Simulation summary

With DFT (LDA), we obtain for PbSnSTe [#25] (-0.5% (001) biaxial strain) a longest S bond length in the first coordination shell of 3.027 Å and a (001) out-of-plane strain of 0.427 %.
Calculations on HfZrS2TeSe [#6] (-1.2% (001) biaxial strain) with PBE+D3(BJ) yield a longest S bond length in the first coordination shell of 2.561 Å and a (001) out-of-plane strain of 0.594 %.
With r2SCAN+D3(BJ), we obtain for TaMo2ReS8 [#25] (-1.5% (010) biaxial strain) a longest S bond length in the first coordination shell of 2.427 Å and a (010) out-of-plane strain of 0.220 %.
With r2SCAN+D3(BJ), we obtain for MoReS4 [#12] (+2% strain applied along the [001] axis) a longest S bond length in the first coordination shell of 2.467 Å and an average transverse strain of -0.416 %.
With DFT-PBEsol, we obtain for CdZnS2 [#8] (+0.5% strain applied along the [001] axis) a longest S bond length in the first coordination shell of 2.517 Å and an average transverse strain of -0.173 %.
With DFT-r2SCAN, we obtain for WTiS4 [#74] (at 10 gigapascals) a longest S bond length in the first coordination shell of 2.385 Å and a volumetric strain of -11.21 %.
With PBE+D3(BJ), we obtain for Nb2WMoS8 [#8] (-3% strain applied along the [001] axis) a longest S bond length in the first coordination shell of 2.444 Å and an average transverse strain of 0.498 %.
Calculations on HgZnS2 [#8] (-0.75% (010) biaxial strain) with DFT-r2SCAN yield a longest S bond length in the first coordination shell of 2.553 Å and a (010) out-of-plane strain of 0.803 %.
With DFT-PBEsol, we obtain for TiSn3S6Se2 [#8] (+1.2% (001) biaxial strain) a longest S bond length in the first coordination shell of 2.655 Å and a (001) out-of-plane strain of -0.605 %.
With DFT-PBEsol, we obtain for Sn2STe [Pm] (-1.5% biaxial strain in the (010) plane) a longest S bond length in the first coordination shell of 2.748 Å and a (010) out-of-plane strain of 0.926 %.
Calculations on Sr2Pb2O3S [#42] (-0.8% (001) biaxial strain) with rev-vdW-DF2 yield a longest S bond length in the first coordination shell of 2.871 Å and a (001) out-of-plane strain of 1.347 %.
With rev-vdW-DF2, we obtain for PbGeS2 [Pmc21] (-0.5% uniaxial strain along [100]) a longest S bond length in the first coordination shell of 2.501 Å and an average transverse strain of 0.206 %.